Calculated properties

crystal; symmetry; method; result
TlCdPaBr6; P-31c, No. 163; r2SCAN+rVV10; "sizes of spin moments (with spin-orbit coupling, Cd) 0.31 μB; sizes of spin moments (with spin-orbit coupling, Pa) 1.07 μB; net spin moment (with spin-orbit coupling) 1.93 μB per formula unit"
Cs2NpI5Br; I4mm, No. 107; r2SCAN+rVV10; sizes of spin moments (with spin-orbit coupling, Np) 2.89 μB
BaMn2CmO6; P4/mmm, No. 123; r2SCAN+U; "sizes of spin moments (with spin-orbit coupling, Mn) 3.09 μB; sizes of spin moments (with spin-orbit coupling, Cm) 6.46 μB; net spin moment (with spin-orbit coupling) 0.16 μB per formula unit"
BaSrCu3CmO7; Pmm2, No. 25; r2SCAN+U; sizes of spin moments (with spin-orbit coupling, Cm) 6.05 μB
Sc6Sn2Ge; P-62m, No. 189; r2SCAN; "sizes of spin moments (with spin-orbit coupling, Sc) 0.55 μB; net spin moment (with spin-orbit coupling) 5.90 μB per formula unit"
UZrPN2; P3m1; r2SCAN; sizes of spin moments (with spin-orbit coupling, U) 0.75 μB
CsCuAuS2; Cmme, No. 67; r2SCAN+rVV10; sizes of spin moments (with spin-orbit coupling, Cu) 0.27 μB
CrAmI6; C2/m, No. 12; r2SCAN+U+rVV10; "sizes of spin moments (with spin-orbit coupling, Cr) 3.28 μB; sizes of spin moments (with spin-orbit coupling, Am) 5.87 μB; net spin moment (with spin-orbit coupling) 8.92 μB per formula unit"
Cu3(TeO3)2F2; C2/m, No. 12; r2SCAN+rVV10; sizes of spin moments (with spin-orbit coupling, Cu) 0.64 μB
NaCu2UCl8; P-1; r2SCAN+U; "sizes of spin moments (with spin-orbit coupling, Cu) 0.36 μB; sizes of spin moments (with spin-orbit coupling, U) 1.75 μB"
VRh4Zn2Sn; P4/mmm, No. 123; r2SCAN; sizes of spin moments (with spin-orbit coupling, V) 1.31 μB
RbMn2PuI8; P-3, No. 147; r2SCAN+U; "sizes of spin moments (with spin-orbit coupling, Mn) 4.47 μB; sizes of spin moments (with spin-orbit coupling, Pu) 4.80 μB; net spin moment (with spin-orbit coupling) 14.86 μB per formula unit"
Ni2HfGeO6; R3, No. 146; r2SCAN+U; sizes of spin moments (with spin-orbit coupling, Ni) 1.67 μB
NaNpSn2Cl8; P-1; r2SCAN+U; "sizes of spin moments (with spin-orbit coupling, Np) 3.58 μB; net spin moment (with spin-orbit coupling) 3.88 μB per formula unit"
MnPdSb6; C2/m, No. 12; r2SCAN+rVV10; sizes of spin moments (with spin-orbit coupling, Mn) 3.40 μB
Cs2TlMoCl6; Fm-3m, No. 225; r2SCAN+U+rVV10; sizes of spin moments (with spin-orbit coupling, Mo) 2.14 μB